Simulation summary

Crystal & Symmetry & Method & Result \\
\hline
LaRh₂Ga & Pmmn, orthorhombic & r2SCAN meta-GGA & imaginary part of the dielectric constant due to interband transitions at 0.5 eV 35; imaginary part of the dielectric constant due to interband transitions at 0.75 eV 25; imaginary part of the dielectric constant due to interband transitions at 1 eV 30; imaginary part of the dielectric constant due to interband transitions at 1.25 eV 32; imaginary part of the dielectric constant due to interband transitions at 1.5 eV 28; imaginary part of the dielectric constant due to interband transitions at 2 eV 25 \\
Zr3Ni7P4 & C2/m & r2SCAN meta-GGA & reflectivity (450 nm) 47 %; reflectivity (550 nm) 50 %; reflectivity (633 nm) 51 %; reflectivity (650 nm) 51 % \\
TlNiAsBr₆ & P312, trigonal & r2SCAN+U+rVV10 & electron mass m* in the basal (ab) plane 9.8 m_e \\
Zr6Pt7Ga16 & Fm-3m & r2SCAN meta-GGA & unscreened plasma energy of the conduction electrons 2.80 eV; lowest bulk plasmon energy 16.60 eV; solar absorptance of an opaque sample 47 %; visible light transmittance of a 10 nm film 21 %; mean imaginary part of the interband dielectric function from 800 to 2500 nm 30 \\